Simulation summary

crystal	system	functional	remark	transition-state enthalpy at 298 K (relative to the separated reactants, singlet path, step 1 of 2) [kJ/mol]
ligand swap between (COD)Pt(CH3)2 and SiH2Cl2 in the gas phase, forming (COD)PtH(CH3) + SiHCl2CH3	cod: 1,5-cyclooctadiene	r2SCAN-D4//ωB97X-D3(BJ)	not checked against measurements; part of the path wasn't followed, so the barrier may be higher	46.0